Computed values

- NaW3O8 in Pmma, orthorhombic: r²SCAN ΔH_f -2.22 eV/atom
- Cs4Pb3Sn in P-43n, cubic: r²SCANh ΔH_f -0.42 eV/atom